DFT results

MS1 run on AgInSTe (Cc) finished: electron effective mass = 0.08 m_e
MS1 run on Pt₃W (P6₃/mmc, hexagonal), Nb_W, 1 in every 6 substituted (remark: doubtful: it includes the strain energy of another functional's geometry) finished: substitution energy = -1.96 eV